Calculated properties

* SrV<sub>4</sub>O<sub>9</sub> (P4/n), temperature: 600: DFT-HSE06 4-phonon scattering normalised by total scattering for heat-transporting modes at 600 K (phonon Boltzmann equation, HSE06 hybrid DFT) 12.7 %, thermal-conductivity-weighted median phonon mean free path at 600 K from HSE06 BTE calculations 19.1 nm
* LaFe3(BO3)4 (R32), temperature: 600: DFT-HSE06 4-phonon scattering normalised by total scattering for heat-transporting modes at 600 K (phonon Boltzmann equation, HSE06 hybrid DFT) 24.7 %, thermal-conductivity-weighted median phonon mean free path at 600 K from HSE06 BTE calculations 3.8 nm